HfZrN [P3m1], neutral vacancy on the nitrogen sublattice; r2SCAN meta-GGA; vacancy-induced change in total magnetic moment: 0.00 μ_B
Cu3RuO6 [R-3], neutral vacancy on the oxygen sublattice; r2SCAN meta-GGA; vacancy-induced change in total magnetic moment: -2.29 μ_B
PdAsSe [P213], neutral vacancy on the selenium sublattice; r2SCAN meta-GGA; vacancy-induced change in total magnetic moment: 0.00 μ_B
SrHf(BO3)2 [R-3], neutral Hf vacancy; r2SCAN meta-GGA; vacancy-induced change in total magnetic moment: 2 μ_B
ScAsO3 [Pnma], neutral vacancy on the oxygen sublattice; r2SCAN meta-GGA; vacancy-induced change in total magnetic moment: 0.00 μ_B
AgCd2GaSe2S2 [Cm], neutral Ag vacancy; r2SCAN+rVV10; vacancy-induced change in total magnetic moment: 0.00 μ_B
Y2Bi2O7 [P21], neutral vacancy on the oxygen sublattice; r2SCAN meta-GGA; vacancy-induced change in total magnetic moment: 0.00 μ_B
In4Te3 [Pnnm], neutral vacancy on the tellurium sublattice; r2SCAN+rVV10; vacancy-induced change in total magnetic moment: 0.00 μ_B